oxygen interstitial near the heterointerface of an amorphous HfO2 film on amorphous InGaZn4O7, interface 1, depth 4.3 Å into a-HfO2, CN(Hf) = 2 and CN(O) = 1 for charge +2, CN(Hf) = 3 for charge -2; HSE06 (remark: one site in one model; the glass itself may hold the carrier; not converged with the cell's size; this method missed its lab check); (+2/+1) charge transition level above the VBM of amorphous InGaZn4O7 0.75 eV; separation between the amorphous InGaZn4O7 conduction-band edge and the +2/+1 trap level, E_C − E_t 1.72 eV; (+2/+1) charge transition level above the VBM of amorphous HfO2 0.58 eV; separation between the amorphous HfO2 conduction-band edge and the +2/+1 trap level, E_C − E_t 4.97 eV; (0/-2) charge transition level above the VBM of amorphous InGaZn4O7 2.03 eV; separation between the amorphous InGaZn4O7 conduction-band edge and the 0/-2 trap level, E_C − E_t 0.45 eV
O vacancy with added H near the amorphous Al2O3/amorphous InGaZn4O7 interface, 0.7 Å into the a-Al2O3 from interface 1; TASK (remark: one site in one model; the passivant doesn't stay bonded at the defect; includes a wider rearrangement of the stack; its depth differs with its charge; the same calculation in HSE06 missed its lab check); (+3/+1) charge transition level above the VBM of amorphous InGaZn4O7 2.00 eV